[DFT-r2SCAN] orthorhombic LuThPt2 (Pmmn): ΔHf = -1.3 eV per atom
[r2SCAN+rVV10] tetragonal Cs2CuPdBr5 (P4/mmm): ΔHf = -1.1 eV per atom
[DFT-r2SCAN] hexagonal Li2BaPb3 (P6/mmm): ΔHf = -0.5 eV per atom
[r2SCAN+rVV10] monoclinic Cs3SeS2 (P2/m): ΔHf = -1.2 eV per atom
[DFT-r2SCAN] trigonal Rb2Ba2Ir2O9 (P-3m1): ΔHf = -1.7 eV per atom
[r2SCAN+rVV10] trigonal Li2TeBr6 (P-31m): ΔHf = -1.0 eV per atom
[r2SCAN+rVV10] monoclinic RbRe3Br10 (C2/m): ΔHf = -0.7 eV per atom
[DFT-r2SCAN] tetragonal RuSn2 (I4/mcm): ΔHf = -0.1 eV per atom
[DFT-r2SCAN] orthorhombic Na5InO4 (Pmmn): ΔHf = -1.6 eV per atom
[r2SCAN+rVV10] monoclinic RhTeCl (P2/m): ΔHf = -0.4 eV per atom
[DFT-r2SCAN] rhombohedral Sc3Hg4C (R-3): ΔHf = -0.3 eV per atom
[DFT-r2SCAN] Li3CrO4 (Pmn21): ΔHf = -2.2 eV per atom
[DFT-PBE] orthorhombic LaAlO3 (lanthanum aluminium oxide) (Imma): ΔHf = -3.3 eV per atom; vs experiment: La2Al2O6 (R-3c): formation enthalpy = -3588 kJ/mol (298 K)
[DFT-r2SCAN] trigonal SrMn2As2 (P-3m1): ΔHf = -0.9 eV per atom
[r2SCAN+rVV10] RbHgClF2 (C2/m): ΔHf = -1.9 eV per atom
[r2SCAN+rVV10] trigonal GdIBr (P-3m1): ΔHf = -1.7 eV per atom
[r2SCAN+U] rhombohedral NaCuNiF6 (R3): ΔHf = -2.2 eV per atom
[DFT-HSE06] α-lithium praseodymium double tungstate: ΔHf = -2.5 eV per atom
[DFT-HSE06] rhombohedral KYS2 (R-3m): ΔHf = -2.1 eV per atom
[r2SCAN+rVV10] Cs4SnF6 (Cm): ΔHf = -2.8 eV per atom
[r2SCAN+rVV10] monoclinic C3N3Cl3 (trichlorotriazine) (C2/c): ΔHf = 0.0 eV per atom
[DFT-r2SCAN] tetragonal AcCo2As2 (I4/mmm): ΔHf = -0.7 eV per atom
[DFT-PBE] Ta2Ni (I4/mmm), no spin: ΔHf = -0.1 eV per atom
[DFT-r2SCAN] orthorhombic Os2Ir4Be4Si5 (Fmmm): ΔHf = -0.4 eV per atom